Computed values

r2SCAN meta-GGA predicts that tetragonal La$_{3}$O$_{4}$Br in P4/mmm has a volume of 20 Å3/atom.